Computed values

| Crystal | Space group | Case | Theory | Remark | Result |
|---|---|---|---|---|---|
| YTaN2O | Pmc21 | - | MACE-MPA-0 (machine-learned potential) | without LO-TO splitting | highest zone-center phonon frequency 829 cm⁻¹ |
| trigonal Ru2AlSi2 | P-3m1, trigonal | at the lattice parameters of Co2AlSi2 | HSE06 hybrid DFT | - | density of states within about 0.2 eV of the Fermi level 0.360 states/eV per atom |
| PtSiGe | Pmn21 | - | DFT (PBEsol) | - | longitudinal speed of sound in a polycrystal 4.826 km/s; transverse speed of sound in a polycrystal 2.513 km/s; elastic Debye temperature 328.4 K |
| orthorhombic AgCuO2 | Pmmm, orthorhombic | - | HSE06 hybrid DFT | - | calculated band gap 0.00 eV |
| Mg2HgO3 | C2/m | - | HSE06 hybrid DFT | - | lattice constant a 3.116 Å; lattice constant c 25.28 Å; density 6.963 g/cm³; mean distance to the nearest neighbour 2.036 Å; mean distance from Mg to its 6 nearest neighbours 2.123 Å |
| ZnCd2O3 | Cc | - | DFT (PBEsol) | - | volume 14.5 Å³ per atom |
| rhombohedral Cd2HgO3 | R-3m, rhombohedral | - | DFT (PBEsol) | - | lowest optical phonon at the zone centre (negative if imaginary) 65.12 cm⁻¹ |
| tetragonal CaTaNO2 | I4/mcm, tetragonal | - | r2SCAN meta-GGA | - | lattice constant a 5.458 Å; lattice constant c 8.150 Å; density 7.304 g/cm³; mean distance to the nearest neighbour 2.104 Å; mean distance from Ca to its 8 nearest neighbours 2.592 Å |
| tetragonal PdAuAgIn | I-4m2, tetragonal | - | SevenNet-0 (machine-learned potential) | - | volume 18.0 Å³ per atom |
| Mo3B4 | Immm | - | vdW-DF | - | volume 10.0 Å³ per atom |
| rhombohedral NaLuTe2 | R-3m, rhombohedral | - | DFT (PBEsol) | - | volume 29.7 Å³ per atom |
| tetragonal CuCd2GaTe4 | I-4, tetragonal | - | DFT-LDA | - | bulk modulus 52 GPa |
| rhombohedral In5Ga2Sb3As4 | R3m, rhombohedral | uniaxial strain ε = -2.4% along [0001] | r2SCAN+D3(BJ) | - | volume 28.8 Å³ per atom |
| cubic Cs2KIrH6 | Fm-3m, cubic | - | DFT-LDA | - | elastic constant C44 16.05 GPa; Poisson's ratio (Hill average) 0.292; longitudinal speed of sound in a polycrystal 3.005 km/s; transverse speed of sound in a polycrystal 1.628 km/s; elastic Debye temperature 215.2 K |
| Ba2CrVSO5 | I4mm | - | SevenNet-0 (machine-learned potential) | not the ground state | lowest optical phonon at the zone centre (negative if imaginary) -140.4 cm⁻¹ |
| rhombohedral H4GeNCl3 | R3, rhombohedral | at 1 GPa | rVV10 | doubtful: it relaxed to a cell whose proportions differ from the given one's by over 8% | volume 16.2 Å³ per atom |
| triclinic Bi2Sb4O8S | P-1, triclinic | - | r2SCAN meta-GGA | - | transverse speed of sound in a polycrystal 1.590 km/s; elastic Debye temperature 194.9 K |
| rhombohedral Ga2B5N6P | R3m, rhombohedral | - | PET-MAD-S 1.6 (machine-learned potential) | - | shear modulus (Hill average) 154.5 GPa; Young's modulus (Hill average) 386.5 GPa; elastic constant C11 423.2 GPa; elastic constant C12 166.1 GPa; elastic constant C13 122.8 GPa; elastic constant C33 694.1 GPa |
| BiInSb2S6 | Cm | at 2 GPa | r2SCAN+D3(BJ) | without LO-TO splitting | highest zone-center phonon frequency 307 cm⁻¹ |
| Ca5NbO6 | C2/m | +2.4% uniaxial strain along [100] | r2SCAN meta-GGA | - | density of states within about 0.4 eV of the Fermi level 0.513 states/eV per atom; energy relative to the unstrained cell 4.410 meV/atom; uniaxial stress, positive in tension 4.494 GPa |
| hexagonal Mg2PtAl | P6_3/mmc, hexagonal | - | HSE06 hybrid DFT | - | density of states within about 0.2 eV of the Fermi level 0.238 states/eV per atom |
| tetragonal BeCu2GeS4 | I-42m, tetragonal | - | HSE06 hybrid DFT | - | calculated band gap 1.64 eV |
| cubic TaCoCu4 | F-43m, cubic | - | r2SCAN+rVV10 | doubtful: it includes the strain energy of another functional's geometry | formation energy 0.13 eV per atom |
| rhombohedral Sr2Pd3Ge | R-3m, rhombohedral | - | rev-vdW-DF2 | - | calculated band gap 0.00 eV |